Calculated properties

Within DFT-PBEsol, a random distribution of Al on the Sc sublattice of ScAl [Pm-3m, no. 221] (12% of Sc sites, equivalent to 6.1 per 100 total lattice sites) (remark: many defects may have changed form on relaxing; a cell changed shape, which a film might not allow) is found to have a minimum Sc–Sc nearest-neighbor distance of 2.97 Å, a d_min(Sc–Al) of 2.74 Å and a minimum Al–Al nearest-neighbor distance of 2.64 Å.